Q: What does LDA give for NiCu (space group Pm-3m) (remark: without LO-TO splitting)?
A: The highest Γ-point phonon frequency is 284 cm⁻¹.